Simulation summary

CuHg₂BS₄ [I4̄] was studied in PBEsol (remark: without LO-TO splitting), where its highest Γ-point phonon frequency equals 615 cm-1.
LaTiCu₂Ga [I4̄m2] was studied in HSE06, where its elastic stiffness constant C33 equals 114.9 GPa, its elastic stiffness constant C44 equals 42.92 GPa, its Voigt-Reuss-Hill Poisson ratio ν_VRH equals 0.326, its polycrystalline longitudinal sound velocity equals 4.413 km/s, its v_t (polycrystal) equals 2.241 km/s and its Debye temperature from elastic wave velocities equals 280.5 K.